Relaxed structures from a DFT study of Li on Mg's site next to a vacancy of O in MgO (Fm-3m)

They can include metastable forms, forms that only their symmetry keeps from distorting, and reference structures, such as a clean host or a free molecule. Many lattices were held, and may come from another functional. Learned potentials proposed many of the starting structures, and made any amorphous part.

A supercell with the defect (1 Li, 79 Mg and 79 O atoms, net moment 1 μB), relaxed in HSE06:
159
Lattice="4.2038 8.4076 -8.4076 8.4076 8.4076 4.2038 8.4076 -8.4076 4.2038" pbc="T T T"
Mg 4.2 6.335 -6.338
O 6.308 6.323 -6.324
Mg 6.273 8.407 -6.217
O 8.4 2.107 -4.203
Mg 10.532 2.078 -4.205
O 2.104 4.202 -4.202
Mg 4.202 4.208 -4.208
O 6.304 4.206 -4.205
Mg 8.411 4.198 -4.204
O 10.505 4.209 -4.207
Mg 12.6 4.213 -4.205
O 4.207 6.303 -4.2
Mg 6.3 6.299 -4.194
O 8.402 6.309 -4.208
Mg 10.506 6.304 -4.206
O 6.311 8.408 -4.183
Mg 8.409 8.407 -4.196
O 10.504 8.408 -4.209
O 8.402 10.507 -4.207
Mg 10.506 10.511 -4.206
O 10.505 12.607 -4.206
Mg 12.601 12.602 -4.206
O 8.404 -0.001 -2.098
Mg 10.534 0 -2.127
O 12.629 0.001 -2.063
O 2.106 2.084 -2.083
Mg 4.198 2.1 -2.099
O 6.3 2.099 -2.098
Mg 8.415 2.099 -2.107
O 10.511 2.103 -2.103
Mg 12.612 2.07 -2.137
O 14.715 2.087 -2.121
O 4.2 4.201 -2.098
Mg 6.306 4.202 -2.1
O 8.407 4.203 -2.102
Mg 10.513 4.198 -2.107
O 12.615 4.209 -2.1
Mg 14.708 4.215 -2.096
O 6.306 6.303 -2.098
Mg 8.407 6.302 -2.102
O 10.508 6.305 -2.106
Mg 12.61 6.306 -2.103
O 14.711 6.309 -2.1
Mg 16.82 6.311 -2.096
O 8.409 8.408 -2.103
Mg 10.509 8.408 -2.108
O 12.611 8.408 -2.105
Mg 14.715 8.408 -2.102
Mg 8.407 10.513 -2.101
O 10.508 10.51 -2.106
Mg 12.61 10.51 -2.103
O 14.711 10.506 -2.099
Mg 16.819 10.503 -2.097
Mg 10.513 12.617 -2.107
O 12.614 12.607 -2.099
Mg 14.709 12.599 -2.096
Mg 6.318 -2.111 0
O 8.41 -2.104 -0.001
Mg 10.515 -2.098 -0.006
Mg 4.291 0.001 0
O 6.319 0 0.001
Mg 8.42 0 -0.006
O 10.508 0 0.001
Mg 12.601 0.001 0.009
O 4.186 2.087 -0.001
Mg 6.318 2.111 0
O 8.41 2.103 -0.002
Mg 10.515 2.098 -0.008
O 12.616 2.105 0.004
Mg 14.709 2.109 0.011
Mg 2.071 2.192 -0.001
Mg 4.208 4.216 0.001
O 6.303 4.201 0.001
Mg 8.409 4.208 0.003
O 10.511 4.206 0.002
Mg 12.61 4.199 -0.005
O 14.712 4.202 -0.001
Mg 16.819 4.209 -0.001
Mg 6.311 6.309 0.007
O 8.412 6.303 -0.002
Mg 10.505 6.299 -0.011
O 12.607 6.308 0.004
Mg 14.713 6.306 0.002
O 16.808 6.301 0.001
Mg 18.941 6.331 0
Mg 8.399 8.408 -0.007
O 10.517 8.408 -0.021
Mg 12.614 8.407 -0.009
O 14.706 8.407 0.005
Mg 16.818 8.407 -0.001
O 18.868 8.407 0.001
Li 20.846 8.404 0.002
Mg 10.505 10.516 -0.011
O 12.607 10.507 0.004
Mg 14.713 10.509 0.002
Mg 10.478 8.408 2.014
Mg 6.309 -4.209 2.106
O 8.41 -4.2 2.099
Mg 10.506 -4.193 2.095
Mg 4.199 -2.102 2.099
O 6.301 -2.097 2.097
Mg 8.41 -2.101 2.099
O 10.511 -2.098 2.101
Mg 12.612 -2.101 2.104
O 4.184 0.002 2.085
Mg 6.316 0 2.107
O 8.408 0 2.101
Mg 10.51 0 2.101
O 12.612 0 2.105
Mg 14.712 0 2.11
Mg 4.198 2.101 2.099
O 6.301 2.098 2.097
Mg 8.41 2.101 2.099
O 10.511 2.099 2.1
Mg 12.612 2.101 2.104
O 14.714 2.105 2.106
O 4.2 4.201 2.099
Mg 6.309 4.209 2.105
O 8.411 4.199 2.099
Mg 10.505 4.192 2.094
O 12.608 4.208 2.106
Mg 14.713 4.205 2.103
O 16.814 4.205 2.102
O 6.306 6.306 2.102
Mg 8.406 6.336 2.134
O 10.511 6.322 2.121
Mg 12.606 6.306 2.104
O 14.707 6.308 2.106
Mg 16.822 6.308 2.097
O 18.922 6.305 2.101
O 8.427 8.409 2.061
O 12.591 8.408 2.119
Mg 14.725 8.408 2.095
O 8.425 -6.263 4.202
O 10.515 -4.181 4.203
O 8.405 -2.097 4.202
Mg 10.511 -2.094 4.204
O 12.614 -2.1 4.205
Mg 8.408 0 4.203
O 10.509 0 4.203
Mg 12.617 0 4.21
O 14.712 0 4.203
O 8.405 2.097 4.201
Mg 10.511 2.094 4.204
O 12.615 2.1 4.205
Mg 14.719 2.099 4.211
O 16.819 2.106 4.202
O 10.516 4.18 4.204
Mg 12.616 4.191 4.205
O 14.71 4.207 4.205
Mg 16.817 4.199 4.207
Mg 10.48 6.217 4.203
O 8.424 6.264 4.203
O 12.591 6.322 4.204
O 12.606 0.001 6.303
Mg 14.736 0.001 6.328
O 14.713 2.101 6.307
Mg 16.814 2.07 6.34
O 12.607 4.206 6.303
